Calculated properties

Within r2SCAN+rVV10 with dielectric-dependent hybrid r2SCAN band edges, F-43m BeTe(110) on F-43m InP(110) is found to have a valence band offset (film relative to the substrate) of -0.04 eV.

the Pb(100)/single-layer GaSe junction was studied in r2SCAN+rVV10 with HSE06 band edges (remark: this method failed a lab check: a barrier's change between two contacts, against spectra), where its n-type Schottky barrier height equals 0.642 eV and its p-type Schottky barrier height equals 2.345 eV.

Within r2SCAN+rVV10, Fe3Al2Si3(001) [P-1] with a CoGa(110) [Pm-3m] overlayer is found to have a shortest distance across the interface of 2.25 Å and an interfacial dipole shift of 0.50 eV.

Within a dielectric-dependent hybrid+SOC, a Sr0.5Pb0.5Zr0.75Ti0.25O3/LaLuO3 heterostructure, pseudomorphic on Sr0.5Pb0.5Zr0.75Ti0.25O3(001) (remark: this method failed a lab check: barrier for electrons) is found to have a conduction band offset (second layer relative to the first layer) of 2.848 eV.

Zn3Ta on amorphous HfO2 was studied in DFT-r2SCAN (remark: a learned potential made the glass), where its vacuum work function of the separated metal slab equals 4.060 eV and its work of separation W_sep without relaxation equals 1.204 J m⁻².

Within HSE06 with r2SCAN's spin-orbit shift, HfNI on MoSeS is found to have a calculated Eg(bottom layer) of 1.938 eV and a calculated Eg(top layer) of 1.367 eV.

Within r2SCAN+rVV10, Pm-3m LaAlO3(100) on I-4 Cu2ZnSnS4(001) is found to have a work of separation of 1.50 J m⁻², a shortest distance across the interface of 2.03 Å and an interfacial dipole shift of -0.48 eV.

Within r2SCAN+rVV10 with HSE06 band edges, R3m KBrO3(11-20) on Cmce FeSi2(010) is found to have a valence band offset (film relative to the substrate) of -1.81 eV and a conduction band offset (film relative to the substrate) of 1.36 eV.

Within DFT-r2SCAN, Ge with an amorphous P0.7Si0.3O2.35 overlayer (remark: a learned potential made the glass; this method failed its lab check) is found to have a density of the insulating layer of 1.936 g cm⁻³ and an electronic dielectric constant of the gate insulator of 1.970.

Experimentally, Pt on PbO has a Schottky barrier for electrons of 0.95 eV (300 K). Pt(111) bonded to PbO(001) (litharge structure) was studied in r2SCAN+rVV10 with HSE06 band edges, where its n-type Schottky barrier height equals 0.94 eV.

H interstitial at the Pt(110)/β-Ga2O3(100) interface (1.89×10¹⁴ atoms/cm²) was studied in DFT-HSE06 (remark: the contact is strongly strained; a lone dopant may differ; an idealized interface; the same calculation in r2SCAN failed its lab check on Si and Ge), where its ΔE_seg (bulk β-Ga2O3 → interface) equals -1.58 eV, its dopant segregation energy (interface minus Pt bulk) equals -1.03 eV and its partition energy (inside Pt less inside β-Ga2O3) equals -0.56 eV.

Within r2SCAN+rVV10, Cu2HgSiS4(010) [Pmn2_1] with a LuMg(100) [Pm-3m] overlayer (remark: this method failed a lab check: work of separation) is found to have a work of separation of 3.44 J m⁻².

Within DFT-r2SCAN, Zr3W on amorphous SiO2 (remark: a learned potential made the glass) is found to have an effective work function (EWF) of 3.583 eV, a vacuum work function of the separated metal slab of 3.317 eV and a work of separation W_sep without relaxation of 3.000 J m⁻².

YVO4(110) [I4_1/amd] with a Cu2O(111) [Pn-3m] overlayer was studied in r2SCAN+rVV10, where its work of separation equals 1.36 J m⁻², its shortest distance across the interface equals 1.85 Å and its interfacial dipole shift equals -0.01 eV.

AuZn(111) [Pm-3m] with a ScAs(100) [Fm-3m] overlayer was studied in r2SCAN+rVV10, where its work of separation equals 1.32 J m⁻², its shortest distance across the interface equals 2.38 Å and its ΔΦ (film relative to the substrate) equals -0.10 eV.

Within r2SCAN with HSE06's opening, a-SiO2/largely crystalline HfO2 with a dipole layer of mixed oxide, 50% Ca plus 50% La, dosed at 3.6×10¹⁴ cations cm⁻² (remark: a learned potential made the glass; this method failed its lab check) is found to have a calculated VBM-to-CBM gap of the slab of 4.951 eV.